Formula & Symmetry & Method & Result \\
\hline
MoPt2GeSi2 & Pmc21 & DFT (r2SCAN) & mean Bader charge (Mo) 0.42 e; mean Bader charge (Pt) -1.10 e; mean Bader charge (Ge) 0.29 e; mean Bader charge (Si) 0.74 e \\
Pt$_7$Ca$_4$Ge$_6$ & Im-3m & DFT (r2SCAN) & mean Bader charge (Ca) 1.40 e; mean Bader charge (Pt) -0.93 e; mean Bader charge (Ge) 0.15 e \\
Zn$_2$Au$_3$Li$_3$ & Immm & DFT (r2SCAN) & mean Bader charge (Li) 0.86 e; mean Bader charge (Au) -1.01 e; mean Bader charge (Zn) 0.22 e \\
Al$_3$Cu$_2$Ce & P6/mmm & DFT (r2SCAN) & mean Bader charge (Ce) 1.38 e; mean Bader charge (Cu) -1.55 e; mean Bader charge (Al) 0.57 e \\
In$_6$La$_{11}$Ge$_4$ & I4/mmm & DFT (r2SCAN) & mean Bader charge (La) 1.30 e; mean Bader charge (In) -1.14 e; mean Bader charge (Ge) -1.88 e \\
GaPd$_3$Sr$_2$ & P6$_3$/mmc & DFT (r2SCAN) & mean Bader charge (Sr) 1.28 e; mean Bader charge (Pd) -0.85 e; mean Bader charge (Ga) 0.00 e \\
Al$_2$NbHf$_3$C$_2$ & P3m1 & DFT (r2SCAN) & mean Bader charge (Hf) 1.55 e; mean Bader charge (Nb) 1.07 e; mean Bader charge (Al) -0.73 e; mean Bader charge (C) -2.13 e \\
Zn$_2$NiMgSr & Imm2 & DFT (r2SCAN) & mean Bader charge (Sr) 1.33 e; mean Bader charge (Mg) 1.38 e; mean Bader charge (Ni) -1.26 e; mean Bader charge (Zn) -0.73 e \\
Sr4Ca3MnO8 & R-3m & r2SCAN+U & mean Bader charge (Sr) 1.51 e; mean Bader charge (Ca) 1.54 e; mean Bader charge (Mn) 1.44 e; mean Bader charge (O) -1.51 e \\
Ta$_2$GeB & P6$_3$/mmc & DFT (r2SCAN) & mean Bader charge (Ta) 1.34 e; mean Bader charge (Ge) -0.93 e; mean Bader charge (B) -1.75 e \\
Zr$_5$Ge$_3$ & P6$_3$/mcm & DFT (r2SCAN) & mean Bader charge (Zr) 1.13 e; mean Bader charge (Ge) -1.89 e \\
PtPd$_2$Ba & R-3m & DFT (r2SCAN) & mean Bader charge (Ba) 1.24 e; mean Bader charge (Pd) -0.33 e; mean Bader charge (Pt) -0.59 e \\
PdIrCo$_2$ & P4/mmm & DFT (r2SCAN) & mean Bader charge (Co) 0.47 e; mean Bader charge (Ir) -0.55 e; mean Bader charge (Pd) -0.40 e \\
Ga$_4$PbS$_7$ & Pc & DFT (r2SCAN) & mean Bader charge (Pb) 1.10 e; mean Bader charge (Ga) 1.31 e; mean Bader charge (S) -0.91 e \\
ErCuSb2 & P4/nmm & DFT (r2SCAN) & mean Bader charge (Er) 1.61 e; mean Bader charge (Cu) -0.11 e; mean Bader charge (Sb) -0.75 e \\
Al$_2$MgSe$_4$ & R-3m & r2SCAN+rVV10 & mean Bader charge (Mg) 1.68 e; mean Bader charge (Al) 2.21 e; mean Bader charge (Se) -1.52 e \\
Nb$_3$ZrMg$_2$N$_6$ & C2/m & DFT (r2SCAN) & mean Bader charge (Mg) 1.73 e; mean Bader charge (Zr) 2.19 e; mean Bader charge (Nb) 1.94 e; mean Bader charge (N) -1.91 e \\
Na3Ce2MnSe6 & C2/m & r2SCAN+rVV10 & mean Bader charge (Na) 0.86 e; mean Bader charge (Ce) 1.85 e; mean Bader charge (Mn) 1.21 e; mean Bader charge (Se) -1.25 e \\
CuCaO$_2$ & Cmmm & r2SCAN+U & mean Bader charge (Ca) 1.54 e; mean Bader charge (Cu) 1.05 e; mean Bader charge (O) -1.30 e \\
Zn$_3$Na$_2$F$_8$ & C2/m & DFT (r2SCAN) & mean Bader charge (Na) 0.91 e; mean Bader charge (Zn) 1.50 e; mean Bader charge (F) -0.79 e \\
PdAgCsF$_6$ & P312 & DFT (r2SCAN) & mean Bader charge (Cs) 0.96 e; mean Bader charge (Ag) 0.84 e; mean Bader charge (Pd) 1.87 e; mean Bader charge (F) -0.61 e \\
Zn$_2$La$_6$C & P2$_1$/c & DFT (r2SCAN) & mean Bader charge (La) 0.93 e; mean Bader charge (Zn) -1.70 e; mean Bader charge (C) -1.98 e \\
Mg4Au2In5 & P2/m & DFT (r2SCAN) & mean Bader charge (Mg) 1.56 e; mean Bader charge (Au) -1.74 e; mean Bader charge (In) -0.55 e \\
SnAu & Cmcm & DFT (r2SCAN) & mean Bader charge (Au) -0.71 e; mean Bader charge (Sn) 0.71 e \\
Ce2CoGa9Ge2 & P4/nmm & DFT (r2SCAN) & mean Bader charge (Ce) 1.37 e; mean Bader charge (Co) -0.54 e; mean Bader charge (Ga) -0.06 e; mean Bader charge (Ge) -0.81 e \\
Al$_2$YN$_3$ & Cmc2$_1$ & DFT (r2SCAN) & mean Bader charge (Y) 2.03 e; mean Bader charge (Al) 2.48 e; mean Bader charge (N) -2.33 e \\
UFeBa$_3$S$_6$ & R-3c & r2SCAN+rVV10 & mean Bader charge (Ba) 1.48 e; mean Bader charge (Fe) 1.13 e; mean Bader charge (U) 2.02 e; mean Bader charge (S) -1.26 e \\
MnHgK$_2$Cl$_6$ & P-1 & r2SCAN+U+rVV10 & mean Bader charge (K) 0.88 e; mean Bader charge (Hg) 0.96 e; mean Bader charge (Mn) 1.47 e; mean Bader charge (Cl) -0.70 e \\
W2Ga3Al4 & C2/m & DFT (r2SCAN) & mean Bader charge (W) -1.87 e; mean Bader charge (Ga) -0.39 e; mean Bader charge (Al) 1.23 e \\
C$_{14}$H$_{11}$O$_4$Rb & C2/c & r2SCAN+rVV10 & mean Bader charge (Rb) 0.91 e; mean Bader charge (H) 0.12 e; mean Bader charge (C) 0.21 e; mean Bader charge (O) -1.27 e \\
GaCuRh$_2$ & P4/mmm & DFT (r2SCAN) & mean Bader charge (Rh) -0.44 e; mean Bader charge (Cu) 0.23 e; mean Bader charge (Ga) 0.66 e \\
Pt$_2$NbTi & P4/mmm & DFT (r2SCAN) & mean Bader charge (Ti) 1.41 e; mean Bader charge (Nb) 1.12 e; mean Bader charge (Pt) -1.26 e \\